Na2RuTaO6 (space group P21/c), (001) surface by DFT-r2SCAN (remark: perhaps lowered by a distortion) → E_surf 1.22 J m-2
spinel MgY2Te4, (111)-oriented surface by DFT-r2SCAN → E_surf 0.53 J m-2